Computed values

Compound  Space group  Case  Functional  Remark  Only stable charge state [e]
ordered GeSe$_{0.75}$S$_{0.25}$  P-1  O-on-Se substitution, chemically ordered alloy, 2i site, 3 Ge neighbors, mean bond length 2.56 Å  r2SCAN+rVV10 with HSE06 band edges  a further charge may be stable  0.00
rhombohedral Sb2Te3  R-3m  interstitial Pt  DD-RSH-CAM  a lower state may be missing; a further charge may be stable; this method missed its lab check  0.00